ZrGe₃O₈ [Pm] by DFT-PBE => mean distance between the germanium site and the 5 closest atoms 1.870 Å